{"compound": "cervantite (SbO2)", "system": "(001) surface", "method": "r2SCAN meta-GGA", "surface formation energy [J/m2]": 0.53}
{"compound": "Y2NiSiO6", "space_group": "C2/c", "method": "r2SCAN+U", "remark": "the magnetic order is undecided", "largest local moment [μ_B]": 1.70, "net magnetization [T]": 0.18, "energy by which FM order is favored over the best competing order [meV per magnetic atom]": 0.0}
{"compound": "Ti3MnFe2N", "space_group": "Fd-3m", "method": "GGA-PBEsol", "elastic shear modulus [GPa]": 133, "Young's modulus (Y) [GPa]": 333}
{"compound": "AuSn5Ge", "space_group": "R3m, #160", "method": "r2SCAN meta-GGA", "enthalpy of formation [eV per atom]": 0.05}